ZrSiO4 (I41/amd), Al on Si's site next to P on Si's site, charge 0, Cs symmetry by HSE06 at r²SCAN's lattice -> mean distance from P to 4 O neighbours (for the defect's P) 1.538 Å